Computed values

rhombohedral lanthanum oxyfluoride was studied in r2SCAN with HSE06 band edges, where its n type limit below conduction band equals 0.52 eV.
Within r2SCAN+rVV10 with HSE06 band edges, SrLaSbTe (space group No. 160) is found to have a n type limit below conduction band of -0.26 eV.